Computed values

Calculations on an O-for-Te substitution in α-GeTe in #160 (with the pure elements as reservoirs) with HSE06 (remark: not checked against measurements) yield a formation energy with the Fermi level at midgap of -0.94 eV, a defect charge state q (EF at midgap) of -3 e, a defect formation energy at the valence band maximum (q = 0) of -0.87 eV, a defect formation energy at the valence band maximum (q = -2) of -0.20 eV, a defect formation energy at the valence band maximum (q = -3) of 0.14 eV and a defect formation energy at the valence band maximum (q = -4) of 0.79 eV.

Calculations on a Co-for-La substitution in hexagonal La2O3 in #164 (net spin 6 μB at charge +2 and 5 μB at charge +1) with r²SCAN (remark: the same atoms are lower as another defect; the spin is unsure; one charge would lose its carrier to a band) yield a configuration coordinate displacement ΔQ for the +2/+1 transition of 3.16 amu^½ Å and a largest atomic displacement between the +2 and +1 charge states of 0.18 Å.

With DD-PBE0 on HSE06 geometries, we obtain for Y on Al's site next to interstitial O in alpha-Al2O3 in R-3c (charge +1, spin 1/2, about C1 symmetry, nucleus: Y with 10 O at 2.02 to 3.05 Å, part of the defect, 2.45 Å from the atom with the most spin) (remark: the isotropic part lacks core polarization) a ⁸⁹Y isotropic hyperfine coupling constant of 5.75 MHz and an anisotropic ⁸⁹Y hyperfine parameter b (A∥ = a + 2b) of 0.29 MHz.

With rev-vdW-DF2, we obtain for Cl(ads) on the Mo (111) facet (1.9 Cl atoms/nm², most stable site) a maximum host-atom displacement of 0.10 Å and a host-lattice strain energy of 0.10 eV.

With PBEsol, we obtain for the band of the antisymmetric C-H stretch of CH3 bonded to two Al (the lower in wavenumber of 2 such; one mode per cell) at the reacting site after the step O-SiMe3* + Al2Me6 → O-Al2Me5* + SiMe4 (earlier: SiMe3(NMe2) binds at O-H and loses NMe2 as HNMe2) on (101)-oriented alpha-cristobalite SiO2 with 4.9 Q3 Si-OH surface sites per nm² (1.6 nm² cell) (remark: not checked against measurements; the product may have lower forms) a per-cell infrared absorption intensity for light polarized normal to the surface of 0.0 km/mol.

Calculations on the reaction Al(CH3CH(CH2)CH3)I* → AlI* + CH3CH(CH2)CH3* on Al/Cu-terminated θ-CuAl2(101) with optB88-vdW//rev-vdW-DF2 (remark: the same calculation in rev-vdW-DF2 missed its lab check) yield a forward activation barrier from the adsorbed reactant of 0.90 eV.

With HSE06 ΔSCF on r²SCAN+rVV10 geometries, we obtain for a Pt atom (bonded to 4 C, and to 2 Ge of the surface) of intact adsorbed Pt(MeCp)Me3 on clean Ge(100)-p(2×2) with buckled dimers (coverage 0.78 per nm²) (remark: not checked against measurements; partly dissociated, with a bond stretched by over 18%; at best metastable, as a reacted form is lower; less sure for a transition metal in a compound) a core-level Pt 4f7/2 binding-energy shift (relative to Pt bonded to 8 C in gaseous Pt(MeCp)Me3) of -1.35 eV.

With r²SCAN+rVV10 on r²SCAN geometries, we obtain for Ir interstitial in a-CaMgSi2O6 (charge +2, Fermi level at mid-gap, mean over cells' lowest sites) (remark: not checked against measurements; a learned potential made the glass) a solution energy referenced to bulk Ir of 4.23 eV and a formation energy with μ_Ir set to the energy of an isolated Ir atom of -3.34 eV.

With r²SCAN ΔSCF, we obtain for a Hg-for-Ti substitution in tetragonal SrTiO3 in #140 (charge -2, atom: Ti with 6 O at 1.80 to 2.03 Å, 3.9 Å from the defect) (remark: such values missed their lab check, which had only other elements) a change in titanium 2p binding energy from its perfect-crystal value of -0.34 eV, an initial-state Ti 2p binding-energy shift with respect to the pristine crystal of -0.37 eV and a core-hole screening component of the titanium 2p XPS chemical shift vs. the defect-free crystal of 0.03 eV.

With PBEsol, we obtain for iridium atoms randomly occupying aluminum lattice sites in Al3Sc in #221 (2.9 per 100 lattice sites, or 4% of the Al sites) a d_min(Ir–Ir) of 3.00 Å, a minimum Ir–Sc nearest-neighbor distance of 2.83 Å, a minimum Ir–Al nearest-neighbor distance of 2.68 Å, a d_min(Sc–Sc) of 3.98 Å, a minimum Sc–Al nearest-neighbor distance of 2.77 Å and a d_min(Al–Al) of 2.68 Å.

Calculations on an O atom (bonded to 3 In; 1.45 Å from the defect) at interstitial H (charge -1; as a hydroxyl; nearest metals In at 2.5 Å, In at 2.5 Å, Ga at 2.5 Å, Ga at 2.6 Å and In at 2.6 Å) in amorphous In-Ga mixed oxide with a molar In-to-Ga ratio of 1:2 with r²SCAN (remark: not checked against measurements; a learned potential made the glass; metals trap two of the electrons, and in HSE06 such forms are almost never as stable as charge +1; without the cell's charged background, about 0.2 eV higher per unit of positive charge; with the core hole its sign may differ) yield an initial-state oxygen 1s core-electron binding energy minus its mean value in the film without defects of -0.25 eV and an O 1s BE shift (initial state only, same atom, defective minus pristine) of 0.17 eV.

Calculations on the aqueous cleavage of the Ge-Ge bond of Ge(OGeH3)(GeH3)2-GeH3 (a cluster model of germanium under its native oxide) by F⁻ (3 further explicit waters, etchant at 1 mol/L, direct path with no adduct) with ωB97M-V/SMD//B3LYP-D4 (remark: this method missed its lab check; no saddle was found, so a constrained structure stands in for it) yield an electronic energy of the first transition state relative to the separated reactants (Ge-F forms and Ge-Ge breaks) of 45.8 kJ/mol.